[transition-state theory on rev-vdW-DF2//r2SCAN+rVV10] amorphous HfO2 with 6.7 OH per nm², reaction MoOCl4 → MoOCl3* + Cl*, 1.19 nm² cell, gas at 10 Pa (remark: this method missed its lab check on sticking probabilities; a lower path may exist; a proton moves first, over the path's highest saddle; includes a rearrangement of the surface; one patch of a glass that a learned potential made; other bonds change too): log10 of the net rate per site in s⁻¹, ignoring competing reactions (150 °C) = 1.6, log10 of the net rate per site in s⁻¹, ignoring competing reactions (250 °C) = 1.2, log10 of the net rate per site in s⁻¹, ignoring competing reactions (350 °C) = 0.9, log10 of the net rate per site in s⁻¹, ignoring competing reactions (450 °C) = 0.2